Calculated properties

transition-state theory on ωB97M-V//r2SCAN+rVV10 run on a-HfO2 with a surface OH coverage of 6.7 per nm², reaction O-H* + Hf(NMe2)4 → O-Hf(NMe2)3* + HNMe2 (Hf(NMe2)4 = tetrakis(dimethylamido)hafnium) at a full inhibitor layer of acetylacetone (enol) (bound by Hacac + OH* → C5H7O2* + H2O; 3.3 per nm²), less one molecule per cell,, 1.19 nm² cell, gas at 10 Pa (remark: not checked against measurements; a surface atom is drawn up, over an unknown barrier; an unconfirmed saddle; one patch of a glass that a learned potential made; with estimated vibrations) finished: Arrhenius activation energy for reaction from the adsorbed state (250 °C) = 1.48 eV, log10[k(250 °C)/s⁻¹] for the adsorbed precursor state reacting = -5.5, log10(k_−1/s⁻¹) for the reverse step at 250 °C = 4.5, log10 of the reaction probability per impingement at T = 250 °C = -17.4
HSE06 run on P substituting for S beside an empty S site in the other S sublayer of an unsupported 2H-MoS2 monolayer (remark: such sites, shapes and spins missed their lab check) finished: net magnetic moment from spin at q = +1 = 0.0 μB, distance from P to the nearest Mo atom, charge state q = +1 = 2.26 Å, QB(P) at q = +1 = -0.54 e, net magnetic moment from spin at q = 0 = 1 μB, distance from P to the nearest Mo atom, charge state q = 0 = 2.33 Å, QB(P) at q = 0 = -0.50 e
RPBE run on Al3Nb in I4/mmm, Si on Nb's site, D022 structure (remark: not checked against measurements) finished: formation energy above that of the most favorable Si site, at the Al-rich extreme where the formation energy of a native defect falls to zero = 0.90 eV, formation energy above that of the most favorable Si site, at the Nb-rich extreme where the formation energy of a native defect falls to zero = 4.72 eV, ΔEf relative to the most stable Si site (midpoint chemical potentials) = 2.81 eV
HSE06 run on hafnium atom replacing tungsten next to a missing sulfur atom in a free-standing 2H-WS2 monolayer (remark: such sites, shapes and spins missed their lab check) finished: QB(Hf) at q = -1 = 1.88 e, net magnetic moment from spin at q = -2 = 0.0 μB, distance from Hf to the nearest S atom, charge state q = -2 = 2.49 Å, QB(Hf) at q = -2 = 1.88 e
harmonic transition-state theory on optB88-vdW//rev-vdW-DF2 run on MoO(OH)Cl2* → MoO2Cl2* + H* on the Si-terminated Mo5Si3(110) surface (remark: the same calculation in rev-vdW-DF2 missed its lab check on barriers; a lower path, on which other bonds change too, may exist; the barrier may be far too high, as the path may not begin at the reactant's lowest pose) finished: log10 of the reverse rate coefficient in s⁻¹ per surface site at 300 °C, for unit coverages of the reacting species = 2.5
r²SCAN run on Ru2Al3 in I4/mmm, F trapped at a vacancy of Ru, F next to 5 Al finished: minimum F-Al distance = 1.82 Å, off-centre distance of fluorine from the closest ideal ruthenium site (vacated) = 1.29 Å
r²SCAN run on Si substituting for Ti at the coincidence interface of C54 TiSi2(001) with Si-terminated 3C-SiC(111), most stable site, one antisite atom per 0.59 nm², matched at 3:7 surface cells, rotated by 10.7°, SiC strained by 1.6% and 1%, with a the shortest axis and c the longest (remark: an idealized interface, with no sites tried inside the SiC) finished: distance from the Si antisite atom to the nearest other Si atom = 2.41 Å, nearest-neighbor Si-Ti distance from the antisite atom = 2.56 Å, nearest-neighbor Si-C distance from the antisite atom = 3.14 Å, Bader charge of the Si antisite = -0.50 e, Voronoi volume of the Si antisite = 14.8 Å3
DD-r2SCAN run on β-Si3N4 in P63/m, Pd on Si's site, net spin 2 μB at charge -2 and 1 μB at charge -3 finished: mass-weighted atomic displacement between the relaxed -2 and -3 charge states = 4.69 amu^½ Å, max. atomic displacement, -2/-3 = 0.41 Å
HSE06 (partly with r2SCAN force constants) + T-matrix and Boltzmann transport run on 4H-carborundum in P63mc, Mg dopant on a C site (MgC), 4H polytype, quasi-cubic (k) C site, charge +4, Mg relaxed off the site, like an interstitial beside a vacancy, no free-carrier scattering, 1e20 defects/cm³, 300 K, relaxation-time approximation (remark: the same calculation in r2SCAN missed its lab check on dopants that give free carriers; the defect's scattering is probably a little low; from a small supercell, whose images affect the defect strongly; rough, as an atom is too loosely held to be harmonic) finished: 50% accumulation frequency of the lattice thermal conductivity = 3.7 THz, MFP below which phonons contribute 50% of the lattice thermal conductivity = 510 nm
binary-encounter-Bethe (BEB) theory on Hartree-Fock orbitals with an ωB97M-V threshold run on gaseous GaI2, name: gallium diiodide (remark: not checked against measurements) finished: total ionisation cross section σ_ion for 10 eV electrons = 0.249 Å², total ionisation cross section σ_ion for 12 eV electrons = 1.61 Å², total ionisation cross section σ_ion for 15 eV electrons = 4.33 Å², total ionisation cross section σ_ion for 20 eV electrons = 7.84 Å², total ionisation cross section σ_ion for 30 eV electrons = 11.5 Å², total ionisation cross section σ_ion for 50 eV electrons = 13.5 Å²
transition-state theory on rev-vdW-DF2//r2SCAN+rVV10 run on chlorine-terminated Si(001)-2×1 surface, reaction H(g) + Cl* → HCl(g) (abstraction by a radical) at a surface Si atom, 2.36 nm² cell (remark: r2SCAN+rVV10 missed its lab check on barriers) finished: base-10 logarithm of the per-site rate (s⁻¹, per free site) of barrier crossing from the gas at 1 Torr and 400 °C = 5.3, base-10 logarithm of the per-site rate (s⁻¹, per free site) of barrier crossing from the gas at 1 Torr and 600 °C = 5.5
r2SCAN + dilute-defect thermodynamics run on Al3Ti (titanium trialuminide) in I4/mmm, Al on the Ti site (AlTi), D022 structure (remark: not checked against measurements; uses lower magnetic states in which it wasn't relaxed) finished: effective formation energy at 300 °C in the stoichiometric crystal = 1.34 eV, Arrhenius formation energy at 300 °C in Al-rich material (0.2 at.% excess Al) = 0.00 eV, Arrhenius formation energy at 300 °C in Ti-rich material (0.2 at.% excess Ti) = 2.68 eV
ωB97M-V//ωB97X-D3(BJ) run on CH2I⁺ + H dissociation pathway of isolated CH3I⁺ (remark: not checked against measurements) finished: D(0 K) = 3.34 eV
ωB97X-D3(BJ) run on gaseous Sn(OH)2⁻, doublet, anion of: dihydroxotin finished: centre-to-ligand Sn–O distance = 2.077 Å, angle subtended at Sn by two O atoms = 93 deg
HSE06 on r2SCAN geometries run on amorphous In-Ga-O with In:Ga = 1:1, O atom (neighbours Ga at 1.86 Å (which has 5 O), In at 2.08 Å (5 O), In at 2.13 Å (6 O), In at 2.48 Å (6 O); 2.78 Å from the defect) at an O vacancy holding two H (charge 0; as two H on metals; the missing O was bonded to 1 In and 2 Ga; nearest metals Ga at 1.8 Å, In at 2.1 Å, Ga at 2.9 Å, Ga at 3.0 Å and Ga at 3.3 Å) (remark: such values missed their lab check; a learned potential made the glass; includes a lasting rearrangement of the glass) finished: ¹⁷O NMR quadrupolar coupling parameter C_Q = 3.11 MHz, quadrupole asymmetry parameter η = 0.46
PBE0-D3(BJ) run on gaseous [Mg(NHMe)2]2 finished: electric dipole moment = 0.80 D, HOMO energy level = -5.26 eV, calculated E_gap (HOMO-LUMO) = 4.40 eV, ZPE = 566.3 kJ/mol, S°(298 K) = 551 J/(mol K), strongest IR band position (harmonic) = 2954 cm^-1